Simulation summary

We ran rev-vdW-DF2 on WNbTe4 [Cmm2] and found that its computed band gap is 0.0 eV. We ran HSE06+D3(BJ) on C20H12As4S4 [C2/c] and found that its energy of formation is 0.1 eV per atom.